TaSrN2 in R-3m, rhombohedral
functional: DFT-r2SCAN
bulk modulus: 197 GPa

Ba2HgTaO6 in Fm-3m
functional: r2SCAN+rVV10
bulk modulus: 137 GPa

Pt2Co in I4/mmm, tetragonal
functional: DFT-r2SCAN
bulk modulus: 239 GPa

NaMoO2 in P63/mmc
functional: r2SCAN+U
bulk modulus: 105 GPa

Pt8Y8O27 in P-4m2, tetragonal
functional: DFT-r2SCAN
bulk modulus: 201 GPa

Sn3Ca in Pm-3m, cubic
functional: DFT-r2SCAN
bulk modulus: 50 GPa

HfP2O7 in P21
functional: DFT-r2SCAN
bulk modulus: 67 GPa

TcLaO5 in P4/nmm, tetragonal
functional: DFT-r2SCAN
bulk modulus: 18 GPa

Zn2BeNb4Ti in I4/mcm, tetragonal
functional: DFT-PBEsol
bulk modulus: 159 GPa

Ta2Hf2C3Se2 in P-3m1, trigonal
functional: r2SCAN+rVV10
bulk modulus: 98 GPa

AlY2TeSeBr3Cl2 in C2, monoclinic
functional: DFT-r2SCAN
bulk modulus: 10 GPa

MoTi2GeC in Cmcm, orthorhombic
functional: DFT-PBEsol
bulk modulus: 194 GPa

HgZn5Se3S3 in Pmm2
functional: DFT-r2SCAN
bulk modulus: 67 GPa

NbScN2 in P2_1/m, monoclinic
functional: DFT-r2SCAN
bulk modulus: 257 GPa

CuHfZr3Ta3O16 in P1
functional: DFT-r2SCAN
bulk modulus: 195 GPa

Hf8AgNdCa2Ba4O24 in Pmm2, orthorhombic
functional: DFT-r2SCAN
bulk modulus: 169 GPa